First-principles data

PET-OMAD-S (machine-learned potential) run on In3AlGaP2As3 (Pm, #6), -2.4% strain along [001], no Poisson relaxation finished: strain energy per atom = 5.512 meV atom⁻¹, uniaxial stress σ (positive in tension) = -2.989 GPa
N12 run on CsPbBr3 (Cmcm), +2% uniaxial strain along [100] finished: strain energy per atom = 0.902 meV atom⁻¹, uniaxial stress σ (positive in tension) = 0.430 GPa
DFT (PBEsol) run on RbAuSe (Cmcm, #63), (001)-plane biaxial strain: +2%, cell clamped out of plane finished: strain energy per atom = 2.401 meV atom⁻¹, mean biaxial stress (tension positive) = 0.594 GPa
PET-OMAD-S (machine-learned potential) run on Zr3Ir2Cu (Cmmm, #65), uniaxially strained by -3% along [001] finished: strain energy per atom = 2.544 meV atom⁻¹, uniaxial stress σ (positive in tension) = -1.184 GPa
PET-MAD-S 1.6+D3(BJ) (machine-learned potential) run on Zr2TiSn2Se10 (P3m1, #156), uniaxially strained by -2.4% along [1-100] finished: strain energy per atom = 4.677 meV atom⁻¹, uniaxial stress σ (positive in tension) = -2.524 GPa
r²SCAN+SOC run on Li6TaBiO8 (Fmm2, #42), uniaxially strained by -3% along [010] finished: strain energy per atom = 4.216 meV atom⁻¹, uniaxial stress σ (positive in tension) = -4.763 GPa
r²SCAN+rVV10 run on hexagonal boron nitride, -3.6% strain along [1-100], no Poisson relaxation finished: strain energy per atom = 35.48 meV atom⁻¹, uniaxial stress σ (positive in tension) = -36.21 GPa
PET-OMat-S (machine-learned potential) run on Pt2Cu3Ga2 (R3m), -1.5% uniaxial strain along [0001] finished: strain energy per atom = 1.726 meV atom⁻¹, uniaxial stress σ (positive in tension) = -2.560 GPa